| Formula | Space group | Method | Result |
|---|---|---|---|
| TaIr | #221 | LDA | ΔEf -0.24 eV atom⁻¹ |
| SnTe₂ | #14 | HSE06+D3(BJ) | computed smallest valence-to-conduction band gap at the same k-point 1.168 eV |